Calculations on a neutral vacancy on the S sublattice (V(S)) in Cs₂Pd₃S₄ (Fmmm) with DFT (r2SCAN) yield a change of the net moment by a vacancy of 0.00 μB.
With DFT (r2SCAN), we obtain for the (20-1) surface of Y5Pt2 (C2/c) a surface energy of 1.19 J/m².